First-principles data

ZrFe₅Si₃ (101̄0) surface (space group P6₃/m) | r2SCAN meta-GGA | E_vac − E_F 4.17 eV